Relaxed structures from a DFT study of these cases:
- an O vacancy with 2 N in place of 2 O beside it near the interface of amorphous La2O3 on amorphous SiO2
- an O vacancy near the interface of amorphous La2O3 on amorphous SiO2

They can include metastable forms and reference structures, such as a clean host or a free molecule. Learned potentials proposed many of the starting structures, and made any amorphous part.

A periodic cell (La36N2O121Si35, charge +4), relaxed in r2SCAN:
194
Lattice="11 0 0 0 11 0 0 0 26.0342" pbc="T T T"
O 5.802 8.226 0.258
La 1.25 0.847 0.365
O 4.71 5.876 0.371
O 0.814 8.118 0.374
O 7.324 0.005 0.536
O 2.757 3.27 0.645
La 8.587 2.985 0.713
La 10.409 6.152 0.652
O 9.88 0.498 0.829
O 0.119 3.521 0.84
O 2.907 10.423 1.067
La 2.755 7.133 1.375
O 6.004 3.317 1.487
O 8.696 5.082 2.079
La 7.17 9.186 2.307
O 5.298 10.721 2.412
O 0.872 6.098 2.517
La 6.284 5.402 2.699
O 1.305 1.222 2.842
O 8.537 2.186 2.86
La 2.449 3.869 2.995
O 9.367 8.76 3.183
La 10.019 0.236 3.311
O 3.954 5.694 3.288
O 2.579 8.379 3.303
La 6.325 1.645 3.4
La 3.028 10.691 3.393
O 6.319 7.663 3.825
La 9.566 4.143 4.11
La 0.258 7.751 4.106
O 7.801 10.716 4.332
O 3.578 2.508 4.496
O 6.814 4.061 4.493
O 0.98 3.961 4.788
O 0.619 10.208 4.88
O 10.148 1.927 5.037
La 4.039 7.516 4.956
La 1.366 1.79 5.554
O 9.999 5.956 5.607
La 7.73 8.707 5.7
O 6.076 1.495 5.791
O 3.445 10.153 5.778
La 5.129 3.651 6.125
O 1.704 7.586 6.073
La 8.338 1.358 6.315
La 1.393 5.319 6.658
O 3.807 5.689 6.652
O 5.626 8.356 6.659
La 1.483 9.715 6.954
La 5.095 10.739 7.363
O 7.564 10.519 7.451
O 1.752 2.968 7.551
O 8.992 8.127 7.621
O 8.832 3.298 7.677
O 10.719 0.433 7.765
La 8.924 5.81 7.795
O 6.506 5.16 7.921
O 5.171 2.316 8.283
La 5.038 6.85 8.347
O 0.08 5.269 8.639
O 2.958 10.889 8.578
La 10.714 2.632 8.939
La 9.256 10.024 8.95
La 7.089 3.23 9.313
La 3.154 2.252 9.358
O 5.07 9.054 9.701
O 8.92 1.463 9.995
O 8.337 5.083 10.312
O 0.643 8.306 10.595
O 1.212 3.467 10.668
La 1.011 5.854 10.651
N 3.582 6.416 10.668
La 2.848 9.793 10.727
N 4.773 6.624 10.877
O 2.588 0.929 11.177
O 8.509 9.732 11.225
O 4.077 3.551 11.447
O 6.542 2.315 11.5
La 6.362 8.789 11.54
La 8.52 1.047 12.162
Si 5.349 3.028 12.309
O 4.974 10.443 12.338
La 8.178 5.259 12.464
La 10.357 8.707 12.566
La 1.96 2.479 12.656
O 10.607 6.163 12.758
O 10.972 1.321 12.945
O 5.935 4.372 13.038
O 1.686 9.475 13.016
La 4.15 5.845 13.145
O 8.188 7.637 13.243
O 8.895 3.206 13.253
O 1.837 4.947 13.277
O 4.674 1.963 13.374
Si 4.819 0.351 13.663
O 5.72 7.551 13.72
O 9.53 10.514 13.946
Si 0.497 5.532 13.983
O 3.417 0.033 14.402
Si 10.606 0.63 14.385
Si 7.144 7.661 14.508
Si 2.119 10.055 14.453
O 6.168 0.181 14.572
Si 9.428 3.301 14.778
O 10.652 4.398 14.782
O 0.901 6.74 15.02
O 0.933 10.992 15.086
O 9.961 1.857 15.282
O 7.487 6.349 15.422
O 2.493 8.803 15.417
O 7.293 8.972 15.432
O 3.475 6.307 15.521
O 8.166 3.861 15.643
Si 2.166 7.304 15.866
Si 6.676 10.388 15.915
O 5.583 4.749 16.126
Si 7.21 5.006 16.294
O 7.764 0.256 16.735
Si 4.193 5.343 16.699
O 5.377 10.129 16.839
O 3.073 4.221 16.979
O 2.038 7.258 17.465
O 0.913 2.825 17.715
O 7.581 5.082 17.87
O 4.439 6.317 17.954
Si 8.23 1.056 18.068
O 9.838 1.254 18.1
O 7.506 2.506 18.172
Si 2.304 3.478 18.209
Si 5.148 9.816 18.41
Si 3.3 7.362 18.507
O 3.884 8.841 18.563
O 3.342 2.35 18.695
Si 10.699 2.469 18.741
Si 8.085 3.871 18.846
O 9.702 3.746 18.904
O 6.51 9.115 18.986
O 4.809 0.19 19.194
O 7.834 0.289 19.426
O 1.859 4.526 19.372
Si 3.727 1.222 19.782
O 2.83 6.885 19.946
Si 7.537 9.833 20.023
O 2.397 0.419 20.239
O 0.341 2.083 20.185
O 8.961 9.111 20.32
O 7.522 4.06 20.352
Si 2.428 5.452 20.567
Si 1.06 0.899 21.033
O 4.377 2.036 21.039
O 3.756 4.688 21.069
O 10.988 10.712 21.162
O 0.275 8.12 21.266
Si 10.201 9.326 21.363
O 6.662 9.988 21.376
Si 4.351 3.428 21.849
O 1.437 5.84 21.802
Si 7.38 3.838 21.935
Si 1.28 7.392 22.305
O 2.805 8.012 22.348
O 7.976 2.404 22.449
O 5.814 3.826 22.379
O 1.602 1.443 22.467
O 8.029 5.084 22.736
O 9.537 9.344 22.838
Si 6.25 9.989 22.899
O 3.479 3.233 23.218
O 4.709 9.603 23.259
O 6.396 0.472 23.541
Si 3.791 8.287 23.571
Si 2.41 2.077 23.704
O 7.128 8.912 23.727
Si 7.524 1.634 23.809
O 0.746 7.665 23.817
O 4.777 7.081 24.008
Si 8.706 8.669 24.014
Si 8.236 5.633 24.235
O 8.969 7.093 24.216
O 8.799 0.902 24.528
O 1.282 2.877 24.604
O 3.272 1.175 24.735
O 0.818 10.257 24.777
O 6.903 2.655 24.879
O 2.934 8.621 24.931
O 6.81 5.88 25.031
Si 1.224 8.751 24.978
O 9.152 4.724 25.16
Si 5.564 6.874 25.436
La 4.897 3.645 25.548
O 9.045 9.348 25.453
O 1.548 5.446 25.758
Si 1.405 3.867 25.933
Si 8.769 10.913 25.85
La 4.782 10.569 25.987

A periodic cell (La36N2O121Si35, charge +4), relaxed in r2SCAN:
194
Lattice="11 0 0 0 11 0 0 0 26.0342" pbc="T T T"
La 4.714 10.517 0.015
O 5.787 8.177 0.257
La 1.181 0.845 0.36
O 4.742 5.799 0.415
O 0.8 8.057 0.45
O 7.271 10.986 0.595
La 8.555 2.963 0.72
O 2.712 3.305 0.674
La 10.343 6.115 0.681
O 0.096 3.485 0.835
O 9.834 0.465 0.857
O 2.843 10.505 1.125
La 2.722 6.952 1.424
O 5.968 3.171 1.47
O 8.601 5.012 2.104
La 7.119 9.06 2.286
O 5.239 10.575 2.441
O 0.809 5.972 2.532
La 6.14 5.256 2.689
O 1.172 1.236 2.836
O 8.499 2.134 2.836
La 2.108 3.685 3.028
La 9.949 0.219 3.33
O 2.561 8.285 3.271
O 9.337 8.724 3.254
La 6.353 1.465 3.353
O 3.832 5.435 3.368
La 2.913 10.637 3.459
O 6.242 7.513 3.699
La 0.215 7.631 4.093
La 9.282 4.124 4.246
O 7.744 10.661 4.298
O 6.722 3.844 4.495
O 3.277 2.321 4.59
O 0.729 3.974 4.943
La 4.107 7.467 4.944
O 0.681 10.21 4.898
O 9.898 1.851 5.098
O 9.416 6.232 5.414
La 7.967 8.643 5.619
O 5.903 1.294 5.83
La 1.086 1.715 5.755
O 3.491 9.742 5.764
La 4.876 3.416 5.917
O 1.672 7.414 6.005
La 8.162 1.393 6.466
O 5.824 8.207 6.637
La 1.723 5.194 6.685
O 4.046 5.643 6.683
La 1.375 9.507 6.927
O 9.754 8.431 7.299
La 5.112 10.445 7.285
O 7.64 10.386 7.389
O 1.883 2.959 7.601
O 8.852 3.577 7.578
O 10.77 0.678 7.699
La 9.273 6.114 7.733
O 5.32 2.911 8.242
La 5.144 6.874 8.42
O 2.942 10.955 8.41
O 0.325 5.362 8.514
O 7.143 5.923 8.894
La 9.471 10.116 8.921
La 10.671 2.752 9.002
La 3.322 2.271 9.316
La 7.245 3.576 9.292
O 4.994 9.096 9.578
O 8.816 1.513 9.828
O 0.392 9.038 10.242
La 2.68 9.807 10.465
O 1.428 3.363 10.58
O 9.467 4.689 10.583
La 0.941 5.543 10.713
N 3.411 6.507 10.694
N 4.58 6.795 10.912
O 8.478 9.706 11.108
O 2.898 0.902 11.158
O 6.551 2.586 11.351
La 6.382 8.761 11.463
O 4.059 3.706 11.62
La 8.303 1.022 12.008
Si 5.44 3.216 12.323
La 10.348 8.823 12.387
O 5.914 10.818 12.367
La 8.482 5.191 12.487
O 10.972 1.56 12.696
La 2.158 2.382 12.671
O 10.772 6.386 12.749
O 1.774 9.37 12.793
O 6.053 4.58 12.984
La 4.131 5.907 13.149
O 8.184 7.6 13.161
O 1.784 4.846 13.335
O 4.893 2.078 13.406
O 8.611 3.02 13.351
Si 5.169 0.472 13.643
O 5.708 7.644 13.684
O 9.694 10.624 13.775
Si 0.501 5.589 13.987
O 3.711 10.823 13.965
Si 10.737 0.799 14.116
Si 2.281 10.056 14.157
Si 7.152 7.667 14.444
O 10.352 4.554 14.523
O 1.228 0.249 14.61
Si 9.335 3.26 14.769
O 6.215 0.374 14.868
O 0.933 6.679 15.122
O 10.162 1.929 15.19
O 2.437 8.876 15.269
O 7.345 9.009 15.334
O 7.483 6.355 15.391
O 3.514 6.408 15.543
O 8.163 3.829 15.741
Si 2.191 7.398 15.853
Si 6.725 10.345 16.013
O 5.572 4.798 16.152
Si 7.208 5.027 16.305
Si 4.19 5.415 16.721
O 7.815 0.119 16.916
O 5.413 9.965 16.885
O 3.049 4.307 16.99
O 2.083 7.453 17.451
O 0.916 2.856 17.72
O 7.566 5.085 17.89
O 4.419 6.372 17.993
O 9.868 1.262 18.126
Si 8.265 1.034 18.17
O 7.523 2.48 18.205
Si 2.31 3.507 18.206
Si 5.191 9.812 18.478
O 3.36 2.368 18.64
Si 3.292 7.425 18.553
O 3.923 8.871 18.745
Si 10.715 2.488 18.76
O 9.705 3.757 18.919
Si 8.084 3.866 18.854
O 6.567 9.154 19.057
O 4.857 0.243 19.163
O 1.864 4.503 19.411
O 7.906 0.333 19.576
Si 3.749 1.256 19.746
O 2.737 6.899 19.944
Si 7.562 9.864 20.12
O 2.425 0.445 20.211
O 0.358 2.085 20.201
O 7.523 4.041 20.363
O 8.963 9.107 20.421
Si 2.412 5.46 20.591
Si 1.089 0.893 21.029
O 4.373 2.089 21.001
O 3.773 4.747 21.087
O 0.029 10.696 21.179
O 0.267 8.103 21.342
Si 10.22 9.329 21.438
O 6.631 10.006 21.436
Si 4.351 3.462 21.843
O 1.426 5.815 21.84
Si 7.381 3.808 21.944
O 5.814 3.826 22.388
Si 1.267 7.358 22.368
O 2.792 7.979 22.407
O 1.629 1.411 22.473
O 7.951 2.359 22.456
O 8.051 5.046 22.742
O 9.566 9.369 22.92
Si 6.222 9.971 22.959
O 3.468 3.24 23.201
O 4.692 9.556 23.334
O 6.348 0.455 23.603
Si 3.774 8.238 23.636
Si 2.416 2.077 23.704
O 7.127 8.888 23.744
Si 7.497 1.609 23.826
O 0.743 7.614 23.885
O 4.74 7.011 24.05
Si 8.701 8.655 24.051
Si 8.24 5.609 24.234
O 8.967 7.075 24.22
O 8.752 0.857 24.562
O 1.274 2.871 24.593
O 3.281 1.207 24.759
O 0.806 10.194 24.837
O 6.903 2.664 24.875
O 6.817 5.851 25.029
O 2.927 8.574 25.007
Si 1.214 8.691 25.056
O 9.158 4.707 25.168
Si 5.561 6.812 25.458
O 8.988 9.31 25.516
La 4.857 3.549 25.556
O 1.474 5.439 25.741
Si 1.37 3.861 25.921
Si 8.71 10.882 25.896

A periodic cell (La36N2O121Si35, charge +4), relaxed in r2SCAN:
194
Lattice="11 0 0 0 11 0 0 0 26.0342" pbc="T T T"
O 4.726 5.892 0.33
O 0.898 8.176 0.295
O 5.821 8.234 0.251
La 1.38 0.819 0.385
O 7.455 10.997 0.51
La 8.712 3.013 0.711
O 2.824 3.291 0.713
La 10.489 6.252 0.681
O 9.998 0.57 0.783
O 0.209 3.549 0.928
O 3.031 10.317 1.019
La 2.845 7.337 1.337
O 6.13 3.353 1.49
O 8.788 5.078 2.126
La 7.309 9.185 2.261
O 5.412 10.822 2.318
O 1.01 6.215 2.47
La 6.358 5.444 2.656
O 9.528 8.73 2.78
O 1.419 1.052 2.922
O 8.651 2.203 2.893
La 2.394 4.151 2.996
O 4.013 5.801 3.194
La 10.123 0.184 3.29
La 3.254 10.68 3.334
La 6.464 1.678 3.373
O 2.65 8.469 3.37
O 6.38 7.662 3.821
La 9.476 4.126 4.174
La 0.169 7.703 4.159
O 7.887 10.606 4.229
O 6.922 4.103 4.463
O 3.564 2.895 4.603
O 0.904 4.286 4.864
O 10.304 1.919 5.048
La 4.047 7.426 4.951
O 0.136 9.925 5.086
La 1.579 1.906 5.464
O 9.392 6.462 5.478
O 6.195 1.483 5.748
La 7.688 8.53 5.688
O 3.105 10.8 5.784
O 1.726 7.571 6.126
La 5.31 3.676 6.179
La 8.508 1.104 6.289
O 5.448 8.555 6.499
O 4.037 5.738 6.701
La 1.695 5.303 6.813
La 1.409 9.77 6.971
La 5.089 10.858 7.331
O 7.579 10.382 7.404
O 1.782 2.904 7.585
O 8.851 3.116 7.622
La 8.891 5.648 7.652
O 10.584 0.114 7.97
O 6.593 4.971 7.972
O 7.955 7.712 8.054
O 5.219 2.22 8.319
O 0.074 5.272 8.45
La 5.494 7.048 8.366
O 2.975 10.972 8.665
La 10.689 2.369 8.905
La 9.056 9.686 9.12
La 7.154 3.109 9.327
La 3.179 2.363 9.414
O 5.153 9.199 9.694
O 8.816 1.419 10.04
O 8.832 4.898 10.455
N 4.096 6.591 10.54
O 10.636 8.074 10.527
O 1.035 3.362 10.631
La 0.144 5.647 10.668
La 3.065 9.964 10.713
N 5.268 6.521 10.929
O 2.684 1.051 11.233
O 8.352 9.817 11.368
O 6.539 2.635 11.628
O 3.978 3.676 11.556
La 6.329 8.793 11.649
La 8.435 1.104 12.231
O 4.985 10.562 12.309
Si 5.241 3.164 12.441
La 7.941 5.194 12.517
La 1.832 2.56 12.658
La 10.146 8.665 12.672
O 1.652 9.371 12.844
O 10.922 1.253 12.95
La 3.994 6.001 13.006
O 10.283 6.125 13.015
O 1.655 5.062 13.115
O 8.927 3.266 13.319
O 5.734 4.471 13.28
O 7.969 7.616 13.258
O 4.613 2.01 13.425
Si 4.744 0.398 13.67
O 5.524 7.657 13.852
Si 0.398 5.526 14.04
O 9.345 10.562 13.977
O 3.295 0.018 14.285
Si 2.062 9.948 14.298
Si 10.53 0.571 14.387
O 6.062 0.194 14.613
Si 6.978 7.677 14.574
Si 9.476 3.297 14.842
O 10.796 4.269 14.878
O 0.816 10.762 14.991
O 0.869 6.705 15.07
O 2.551 8.699 15.219
O 9.963 1.819 15.309
O 3.455 6.2 15.491
O 7.371 6.362 15.463
O 7.234 8.995 15.473
O 8.231 3.916 15.694
Si 2.193 7.259 15.821
Si 6.625 10.42 15.944
O 5.61 4.649 16.241
Si 7.211 5.009 16.351
O 7.727 0.308 16.731
Si 4.203 5.29 16.692
O 5.351 10.173 16.904
O 3.078 4.185 17.012
O 2.079 7.336 17.417
O 0.944 2.769 17.742
O 7.636 5.124 17.912
O 4.444 6.325 17.905
Si 8.226 1.087 18.067
O 9.837 1.261 18.107
O 7.525 2.546 18.2
Si 2.334 3.423 18.235
Si 3.322 7.367 18.48
Si 5.177 9.815 18.47
O 3.924 8.831 18.63
O 3.39 2.306 18.71
Si 10.718 2.453 18.764
O 9.742 3.748 18.927
Si 8.127 3.902 18.876
O 6.557 9.107 18.994
O 4.859 0.165 19.302
O 7.836 0.306 19.418
O 1.887 4.451 19.416
Si 3.773 1.219 19.838
O 2.81 6.851 19.891
Si 7.61 9.832 19.998
O 0.352 2.071 20.212
O 9.058 9.136 20.235
O 2.439 0.43 20.301
O 7.568 4.104 20.381
Si 2.46 5.431 20.56
Si 1.098 0.918 21.076
O 4.412 2.066 21.078
O 3.816 4.72 21.073
O 0.358 8.132 21.196
O 0.043 10.721 21.212
Si 10.267 9.32 21.317
O 6.801 9.956 21.39
O 1.48 5.839 21.797
Si 4.395 3.466 21.875
Si 7.425 3.869 21.96
Si 1.354 7.408 22.247
O 2.894 7.997 22.285
O 5.859 3.856 22.412
O 1.638 1.494 22.501
O 8.024 2.432 22.451
O 8.083 5.101 22.777
O 9.564 9.29 22.77
Si 6.34 9.999 22.893
O 3.512 3.288 23.241
O 4.79 9.609 23.202
O 6.458 0.49 23.529
Si 3.878 8.287 23.508
Si 2.463 2.115 23.732
O 0.809 7.726 23.745
Si 7.59 1.651 23.808
O 7.196 8.955 23.788
O 4.873 7.095 23.963
Si 8.783 8.682 24.008
O 9.03 7.11 24.248
Si 8.303 5.65 24.272
O 8.883 0.918 24.487
O 1.342 2.88 24.671
O 0.936 10.321 24.724
O 3.36 1.222 24.751
O 6.976 2.653 24.9
O 3.01 8.633 24.853
Si 1.308 8.8 24.898
O 6.88 5.895 25.077
O 9.236 4.759 25.2
Si 5.607 6.881 25.416
O 9.201 9.385 25.409
La 4.955 3.645 25.578
O 1.601 5.464 25.784
Si 8.899 10.94 25.816
La 4.921 10.586 25.933
Si 1.473 3.889 25.989

A periodic cell (La36N2O121Si35, charge +4), relaxed in r2SCAN:
194
Lattice="11 0 0 0 11 0 0 0 26.0342" pbc="T T T"
La 1.356 0.769 0.333
O 4.706 5.854 0.34
O 0.895 8.113 0.285
O 5.81 8.194 0.281
O 7.431 10.895 0.543
O 2.813 3.225 0.636
La 8.711 2.95 0.707
La 10.479 6.186 0.688
O 9.979 0.492 0.783
O 0.187 3.479 0.882
O 3.03 10.29 1.009
La 2.822 7.245 1.335
O 6.055 3.336 1.497
O 8.797 5.038 2.114
La 7.269 9.154 2.417
O 5.394 10.757 2.394
O 1.012 6.159 2.486
La 6.395 5.417 2.657
O 1.377 1.04 2.827
O 9.544 8.706 2.85
O 8.591 2.109 2.858
La 2.552 3.943 2.954
La 10.107 0.146 3.269
O 4.085 5.673 3.335
La 3.178 10.653 3.326
La 6.382 1.696 3.37
O 2.696 8.372 3.366
O 6.372 7.649 3.98
La 9.597 4.061 4.149
La 0.27 7.729 4.124
O 3.718 2.547 4.407
O 6.914 4.1 4.441
O 7.899 10.499 4.414
O 1.062 3.952 4.726
O 10.265 1.854 5.006
La 4.065 7.363 4.995
O 0.445 10.025 4.966
La 1.515 1.758 5.475
O 10.058 5.914 5.627
O 6.253 1.516 5.762
O 3.217 10.669 5.799
La 7.585 8.642 5.963
La 5.247 3.662 6.083
O 1.778 7.568 6.104
La 8.539 1.138 6.333
La 1.388 5.275 6.638
O 3.819 5.558 6.702
O 5.409 8.343 6.87
La 1.474 9.703 6.997
La 5.071 10.936 7.212
O 1.733 2.861 7.55
O 8.861 3.172 7.601
O 7.483 10.468 7.575
La 8.911 5.712 7.801
O 8.889 8.023 7.801
O 10.701 0.307 7.851
O 6.481 5.043 7.901
O 5.124 2.223 8.222
La 4.958 6.644 8.494
O 0.093 5.265 8.584
O 3.176 10.677 8.736
La 10.715 2.617 8.966
La 7.115 3.065 9.242
La 9.316 9.919 9.164
La 3.132 2.192 9.367
O 8.941 1.443 10.036
O 8.498 4.821 10.194
N 3.136 6.954 10.541
O 1.181 3.583 10.643
La 0.961 5.891 10.616
O 0.205 8.817 10.576
O 4.367 7.713 10.839
N 5.769 6.835 10.872
La 2.446 9.784 10.857
O 2.279 1.005 11.125
O 4.063 3.578 11.328
O 8.414 9.848 11.417
O 6.531 2.383 11.509
La 6.378 8.934 11.957
La 8.557 1.202 12.231
Si 5.302 3.102 12.269
La 8.021 5.335 12.255
O 4.702 10.534 12.27
La 1.917 2.616 12.645
La 4.169 6.064 12.734
O 10.513 6.242 12.692
La 10.21 8.796 12.73
O 5.842 4.451 13.002
O 10.984 1.43 13.059
O 1.822 5.127 13.075
O 1.515 9.559 13.11
O 4.586 2.046 13.323
O 8.855 3.399 13.266
O 8.078 7.65 13.347
Si 4.664 0.431 13.611
Si 0.492 5.643 13.863
O 5.627 7.658 13.906
O 9.454 10.673 14.028
O 3.275 0.178 14.403
O 6.047 0.156 14.461
Si 10.569 0.746 14.489
Si 2.029 10.134 14.529
O 10.77 4.453 14.702
Si 7.071 7.702 14.656
Si 9.453 3.467 14.771
O 0.904 6.859 14.887
O 0.837 0.017 15.221
O 9.922 2.011 15.318
O 3.464 6.276 15.357
O 2.546 8.853 15.383
O 7.305 9.091 15.442
O 8.257 4.047 15.698
O 7.427 6.496 15.654
Si 2.209 7.322 15.747
Si 6.626 10.492 15.865
O 5.613 4.713 16.108
Si 7.198 5.071 16.38
O 7.707 0.423 16.622
Si 4.19 5.339 16.555
O 5.365 10.232 16.832
O 3.077 4.216 16.889
O 2.053 7.247 17.347
O 0.918 2.842 17.681
O 4.447 6.34 17.797
Si 8.216 1.112 18.005
O 7.537 5.117 17.962
O 9.826 1.299 18.052
Si 2.341 3.463 18.131
O 7.493 2.55 18.193
Si 3.315 7.361 18.387
Si 5.148 9.83 18.388
O 3.884 8.847 18.468
O 3.369 2.311 18.592
Si 10.701 2.498 18.709
O 9.706 3.777 18.896
Si 8.087 3.896 18.886
O 6.501 9.102 18.958
O 4.815 0.169 19.231
O 7.831 0.266 19.315
O 1.95 4.486 19.332
Si 3.729 1.236 19.743
O 2.87 6.876 19.834
Si 7.574 9.821 19.951
O 2.393 0.449 20.205
O 0.335 2.103 20.156
O 9.014 9.114 20.221
O 7.549 4.05 20.402
Si 2.494 5.456 20.497
Si 1.061 0.925 21.005
O 4.359 2.085 20.987
O 3.829 4.745 21.063
O 10.989 10.736 21.128
O 0.36 8.154 21.17
Si 10.243 9.322 21.281
O 6.773 9.993 21.349
O 1.471 5.845 21.704
Si 4.362 3.452 21.837
Si 7.397 3.811 21.977
Si 1.344 7.395 22.209
O 2.893 7.961 22.272
O 1.609 1.456 22.444
O 5.827 3.782 22.417
O 8.007 2.379 22.472
O 8.039 5.048 22.791
O 9.571 9.28 22.75
Si 6.324 9.968 22.861
O 3.468 3.256 23.191
O 4.782 9.562 23.184
O 6.432 0.443 23.539
Si 3.872 8.243 23.5
Si 2.435 2.069 23.682
O 0.802 7.667 23.718
O 7.193 8.91 23.726
Si 7.567 1.596 23.824
O 4.87 7.057 23.975
Si 8.778 8.642 23.969
O 9.02 7.067 24.197
Si 8.285 5.616 24.272
O 8.847 0.86 24.517
O 1.308 2.834 24.62
O 3.332 1.17 24.692
O 0.914 10.25 24.699
O 3 8.58 24.845
O 6.955 2.598 24.921
Si 1.298 8.734 24.881
O 6.872 5.868 25.097
O 9.216 4.723 25.2
Si 5.596 6.85 25.435
O 9.183 9.321 25.384
La 4.94 3.619 25.532
O 1.584 5.41 25.769
Si 8.866 10.858 25.833
Si 1.447 3.832 25.945
La 4.925 10.527 25.948

A periodic cell (La36N2O121Si35, charge +4), relaxed in r2SCAN:
194
Lattice="11 0 0 0 11 0 0 0 26.0342" pbc="T T T"
O 5.817 8.193 0.285
La 1.267 0.862 0.363
O 4.737 5.837 0.377
O 0.833 8.114 0.409
O 7.347 10.982 0.565
La 8.613 2.981 0.715
O 2.757 3.298 0.655
La 10.399 6.165 0.677
O 9.901 0.52 0.819
O 0.128 3.51 0.842
O 2.921 10.451 1.071
La 2.767 7.07 1.377
O 6.002 3.269 1.496
O 8.692 5.058 2.097
La 7.185 9.131 2.319
O 5.304 10.681 2.424
O 0.882 6.051 2.521
La 6.269 5.362 2.697
O 1.314 1.224 2.849
O 8.542 2.154 2.851
La 2.404 3.818 3.011
O 9.405 8.721 3.087
La 10.023 0.209 3.291
O 3.942 5.644 3.291
O 2.58 8.349 3.287
La 6.353 1.596 3.392
La 3.023 10.667 3.397
O 6.314 7.617 3.841
La 9.519 4.099 4.149
La 0.246 7.706 4.082
O 7.828 10.656 4.333
O 3.544 2.48 4.548
O 6.809 4.012 4.488
O 0.942 3.922 4.81
La 4.024 7.485 4.945
O 0.611 10.171 4.857
O 10.124 1.877 5.029
La 1.329 1.76 5.595
O 9.991 5.935 5.608
La 7.701 8.669 5.748
O 6.066 1.435 5.789
O 3.436 10.075 5.764
La 5.105 3.597 6.092
O 1.696 7.548 6.057
La 8.344 1.268 6.343
O 3.789 5.637 6.648
La 1.371 5.286 6.662
O 5.59 8.317 6.684
La 1.438 9.672 6.909
La 5.069 10.722 7.345
O 7.527 10.436 7.445
O 1.707 2.958 7.579
O 8.837 3.274 7.643
O 9.022 8.089 7.613
O 10.659 0.459 7.713
La 8.926 5.791 7.808
O 6.506 5.183 7.95
O 5.153 2.307 8.27
La 4.974 6.811 8.329
O 2.853 10.98 8.478
O 0.079 5.224 8.663
La 10.653 2.553 8.942
La 9.338 9.943 8.993
La 3.148 2.253 9.346
La 7.081 3.23 9.275
O 4.873 9.092 9.737
O 8.8 1.44 9.979
O 8.421 5.061 10.295
O 0.328 8.864 10.315
La 2.589 9.782 10.525
N 3.436 6.436 10.64
O 1.206 3.401 10.673
La 0.972 5.605 10.69
N 4.617 6.683 10.847
O 2.699 0.897 11.19
O 8.439 9.691 11.197
O 6.565 2.64 11.529
O 3.991 3.627 11.517
La 6.298 8.811 11.505
La 8.318 1.006 12.136
Si 5.308 3.198 12.359
La 8.137 5.204 12.44
O 5.873 10.874 12.394
La 10.274 8.724 12.467
O 10.908 1.408 12.746
La 2.02 2.395 12.7
O 10.607 6.195 12.733
O 1.72 9.302 12.859
O 5.823 4.558 13.108
La 4.023 5.978 13.146
O 8.111 7.6 13.197
O 8.816 3.164 13.267
O 1.774 4.893 13.277
O 4.725 2.07 13.426
Si 5.097 0.486 13.668
O 5.638 7.657 13.701
O 9.664 10.505 13.895
Si 0.462 5.55 13.981
O 3.674 10.769 13.972
Si 10.691 0.701 14.198
Si 2.246 10.017 14.204
Si 7.081 7.69 14.472
O 1.197 0.201 14.688
Si 9.4 3.296 14.766
O 10.558 4.462 14.768
O 6.162 0.431 14.883
O 0.922 6.747 15.01
O 10.065 1.87 15.197
O 2.464 8.863 15.328
O 7.27 9.046 15.333
O 7.405 6.386 15.422
O 3.477 6.365 15.546
O 8.142 3.863 15.645
Si 2.164 7.374 15.849
Si 6.683 10.392 16.02
O 5.563 4.759 16.187
Si 7.193 5.023 16.297
Si 4.176 5.383 16.725
O 7.806 0.144 16.898
O 5.384 10.02 16.905
O 3.039 4.275 16.996
O 2.039 7.396 17.448
O 0.928 2.814 17.736
O 7.601 5.082 17.868
O 4.4 6.36 17.983
O 9.867 1.249 18.145
Si 8.261 1.039 18.164
O 7.534 2.492 18.199
Si 2.315 3.481 18.221
Si 3.267 7.408 18.536
Si 5.172 9.805 18.491
O 3.38 2.357 18.66
O 3.896 8.858 18.709
Si 10.72 2.474 18.773
O 9.721 3.753 18.916
Si 8.103 3.874 18.85
O 6.552 9.133 19.05
O 4.854 0.216 19.218
O 1.865 4.484 19.421
O 7.879 0.325 19.556
Si 3.757 1.251 19.776
O 2.728 6.889 19.935
Si 7.575 9.844 20.091
O 2.426 0.449 20.232
O 0.354 2.091 20.221
O 7.541 4.067 20.357
O 8.997 9.11 20.356
Si 2.416 5.451 20.59
Si 1.093 0.904 21.049
O 4.385 2.09 21.025
O 3.786 4.749 21.078
O 0.036 10.704 21.185
O 0.296 8.111 21.305
Si 10.236 9.327 21.398
O 6.687 9.965 21.436
Si 4.368 3.474 21.849
O 1.441 5.821 21.843
Si 7.4 3.837 21.94
Si 1.295 7.376 22.342
O 5.833 3.846 22.386
O 2.827 7.984 22.378
O 1.644 1.435 22.483
O 7.979 2.393 22.451
O 8.063 5.073 22.745
O 9.557 9.354 22.867
Si 6.26 9.987 22.951
O 3.488 3.268 23.21
O 4.721 9.587 23.302
O 6.382 0.482 23.569
Si 3.811 8.263 23.602
Si 2.441 2.098 23.71
Si 7.533 1.629 23.816
O 7.149 8.931 23.793
O 0.763 7.66 23.851
O 4.804 7.06 24.026
Si 8.732 8.672 24.042
Si 8.265 5.627 24.241
O 8.987 7.093 24.22
O 8.797 0.873 24.527
O 1.3 2.887 24.604
O 3.318 1.221 24.752
O 0.861 10.251 24.796
O 6.938 2.663 24.888
O 6.844 5.867 25.045
O 2.957 8.591 24.966
Si 1.248 8.742 25.012
O 9.189 4.728 25.17
Si 5.59 6.846 25.452
O 9.086 9.338 25.483
La 4.905 3.602 25.555
O 1.529 5.457 25.755
Si 1.404 3.879 25.933
Si 8.785 10.903 25.865
La 4.803 10.55 26.014
